* threefold-coordinated Ge with a dangling bond, bonded to two Ge and one Si, near the interface of SiO2 on strain-relaxed Si0.25Ge0.75(001), 0.5 Å into the Si0.25Ge0.75 from interface 2, total charge 0, reaction: Ge-H + H2O → Ge-OH + H2: r2SCAN + harmonic transition-state theory (remark: one path at one site in one model; the products have a lower arrangement; only H's modes are counted; no tunnelling; not checked against measurements) kinetic isotope effect on the reverse rate, hydrogen over deuterium (at 125 °C) 3.1, kinetic isotope effect on the reverse rate, hydrogen over deuterium (at 400 °C) 2.3
* intact Al-O bond near the interface of amorphous Al2O3 on single-layer MoS2, 2.1 Å into the amorphous Al2O3 from interface 1, total charge 0, reaction: Al-O + H2 → Al-H + H-O: r2SCAN+rVV10 + harmonic transition-state theory (remark: one path at one site in one model; may include a change elsewhere in the stack; the end differs between HSE06 and r2SCAN; only H's modes are counted, with one too many at the saddle; no tunnelling; not checked against measurements) kinetic isotope effect on the reverse rate, hydrogen over deuterium (at 125 °C) 1.5, kinetic isotope effect on the reverse rate, hydrogen over deuterium (at 400 °C) 1.3
* Ge dangling bond with two Ge and one O back bonds near the Ge(001)/Al2O3 interface, 0.3 Å into the Ge from interface 2, the lower (001) face of Ge against Al2O3, total charge 0, reaction: Ge-H → H in one of that atom's back bonds: r2SCAN + harmonic transition-state theory (remark: one path at one site in one model; the products have a lower arrangement; only H's modes are counted; no tunnelling; not checked against measurements) kinetic isotope effect on the reverse rate, hydrogen over deuterium (at 125 °C) 1.4, kinetic isotope effect on the reverse rate, hydrogen over deuterium (at 400 °C) 1.4